Simulation summary

α-Al₂O₃ [#167], Zr–Si complex (ZrAl–SiAl), charge -1, spin 1/2, about C1 symmetry, nucleus: Zr with 6 O at 2.10 to 2.23 Å, part of the defect and with the most spin by PBEsol on HSE06 geometries (remark: hardly checked against measurements for such a metal; this charge is never the stable one; the orbital term is left out, and may be large; the isotropic part lacks core polarization) → axial ⁹¹Zr hyperfine coupling b (A∥ = a + 2b) -19.2 MHz
w-AlN, vacancy–Zr complex (VN–ZrAl), charge -1, spin 1/2, about Cs symmetry, nucleus: Zr with 4 N at 2.12 to 2.86 Å, part of the defect and with the most spin by r²SCAN on HSE06 geometries (remark: hardly checked against measurements for such a metal; much of the isotropic part may be the PAW potential's error; the isotropic part is numerically unsure by about 3 MHz; the orbital term is left out, and may be large; the isotropic part lacks core polarization; in a test radical the isotropic part was over 25% off the all-electron value) → isotropic ⁹¹Zr hyperfine coupling a -43.2 MHz
N(CH₃)₂* → CH₃NCH₂* + H* on the Si-terminated MnP-type RhSi(011) surface (b < a < c setting) with 12.6 Si nm⁻² preadsorbed, slab cell with a surface area of 1.58 nm² by harmonic transition-state theory on rev-vdW-DF2 (remark: this method missed its lab check on clean surfaces' barriers; the surface itself rearranges; the search may have missed a lower arrangement of the layer; the barrier may be too low, as DFT didn't follow the whole path) → log10 of the forward rate constant in s⁻¹ (200 °C) 3.9, log10 of the forward rate constant in s⁻¹ (300 °C) 5.6, log10 of the forward rate constant in s⁻¹ (400 °C) 6.8, log10 of the backward rate constant in s⁻¹ (300 °C, per site at unit coverages) 2.8
zinc-blende ZnSe [F-43m], interstitial H, net spin 0 μB at charge +1 and 1 μB at charge 0 by r2SCAN (remark: a lower electronic state was found; one charge is never the lowest (negative U); one vibration describes it poorly; from an extrapolated curve; such values missed their lab check) → Huang Rhys factor (charge 0, from the geometry of charge +1) 49